Computed values

With LAK on r²SCAN geometries, we obtain for a Zn atom (bonded to 4 O; 2.49 Å from the defect) at an O vacancy holding one H (charge -1; as H on metal; the missing O was bonded to 1 In, 2 Ga and 1 Zn; nearest metals Ga at 1.6 Å, Ga at 1.8 Å, Zn at 2.5 Å, In at 2.8 Å and Ga at 3.3 Å) in amorphous multicomponent oxide with In, Ga and Zn cations in a mole ratio of 2:3:1 (remark: such values missed their lab check; a learned potential made the glass; metals trap two of the electrons, and in HSE06 such forms are almost never as stable as charge +1) a ⁶⁷Zn quadrupole coupling constant (C_Q) of 37.7 MHz.
With r2SCAN meta-GGA, we obtain for a Zn atom (bonded to 4 O; 3.36 Å from the defect) at an O vacancy (charge +2; the missing O was bonded to 2 Ga and 2 Zn; nearest metals Zn at 2.1 Å, Ga at 2.2 Å, Ga at 2.5 Å, Zn at 2.6 Å and Zn at 3.1 Å) in amorphous Ga-Zn oxide (Ga:Zn = 1:2) (remark: such values missed their lab check; a learned potential made the glass; includes a lasting rearrangement of the glass) a ⁶⁷Zn quadrupole coupling constant (C_Q) of 33.0 MHz and an electric field gradient asymmetry parameter of 0.65.
With HSE06 on r²SCAN geometries, we obtain for a Zn atom (bonded to 4 O; 3.79 Å from the defect) at an O vacancy holding one H (charge -1; as H on metal; the missing O was bonded to 1 In, 1 Ga and 1 Zn; nearest metals Ga at 1.7 Å, In at 2.2 Å, Zn at 2.4 Å, Zn at 3.1 Å and Zn at 3.2 Å) in amorphous In-Ga-Zn oxide (In:Ga:Zn = 1:1:2) (remark: such values missed their lab check; a learned potential made the glass; it may ionize in a larger cell; metals trap two of the electrons, and in HSE06 such forms are almost never as stable as charge +1) a ⁶⁷Zn quadrupole coupling constant (C_Q) of -9.8 MHz.
Calculations on a Zn atom (bonded to 4 O at 1.86 to 2.12 Å) in Ga-Zn-O in the amorphous phase (Ga:Zn at. ratio 1:1) (quenched structure 4, no defects) with LAK on r²SCAN geometries (remark: such values missed their lab check; a learned potential made the glass) yield a ⁶⁷Zn quadrupole coupling constant (C_Q) of -27.8 MHz.